Simulation summary

Formula; Space group; Theory; Result
AgCdF6; P-1; r2SCAN; electron band mass 5.20 m_e
hexagonal LaZn3N3; P6_3/mmc; r2SCAN; B0 138 GPa